Compound & Symmetry & System & Theory & Remark & Result \\
\hline
Ti3HfO & Pm-3m & - & r²SCAN & - & Poisson's ratio ν$_H$ in the Hill approximation 0.272; longitudinal acoustic velocity (polycrystalline average) 5.884 km/s; transverse acoustic velocity v$_T$ in polycrystalline form 3.294 km/s; elastic Debye temperature θ$_D$ 442.1 K \\
Lu$_2$S$_3$ & R$\bar{3}$m, rhombohedral & - & rev-vdW-DF2 & - & computed minimum direct energy gap 2.435 eV \\
La$_6$IrO$_{12}$ & R$\bar{3}$, rhombohedral & +3% biaxial strain in the (0001) plane, other dimensions held & GGA-PBEsol & - & net magnetization 0.16 μB/atom \\
TaPt$_6$Ga & Amm2, orthorhombic & - & GGA-PBEsol & - & enthalpy of formation -0.62 eV atom⁻¹ \\
α-cristobalite SiO$_2$ & P4$_1$2$_1$2, tetragonal & - & non-SCC DFTB (tight binding) & - & energy per atom referenced to the Fd$\bar{3}$m structure -27.00 meV atom⁻¹ \\
W$_3$VCrN$_5$ & R3m, rhombohedral & at 4.5 GPa & GGA-PBEsol & not the ground state & relative volume variation -1.228 % \\
Cr$_2$NiGe & P4/mmm, tetragonal & - & BEEF-vdW & - & density of electronic states g(E) within roughly 0.2 eV on either side of the Fermi level 0.801 states/eV per atom; mean Fermi velocity ⟨v$_F$⟩ 3.154 10⁵ m/s \\
ZrMnGe & P$\bar{6}$2m, hexagonal & on the lattice of TaMnGe & GGA-PBEsol & - & average nearest-neighbor distance ⟨d$_{NN}$⟩ 2.471 Å; average nearest-neighbor distance at the 11-coordinate Zr site 2.764 Å \\
PbCdSe$_2$ & P3m1, trigonal & - & r²SCAN & - & enthalpy of formation -0.58 eV atom⁻¹ \\
Y2NiAl4Si2 & I4/mmm & - & rMS-RPBEl & - & atomic volume 18.2 Å3/atom \\
C$_4$H$_{12}$CuN$_2$O$_6$ & C2/c, monoclinic & - & AM05+SOC & - & maximum site-projected spin moment 0.564 μB; maximum absolute site-resolved orbital moment m$_{orb}$ 0.053 μB \\
SnGe$_2$C & P3m1, trigonal & - & HSE & - & density of electronic states g(E) within roughly 0.2 eV on either side of the Fermi level 0.194 states/eV per atom \\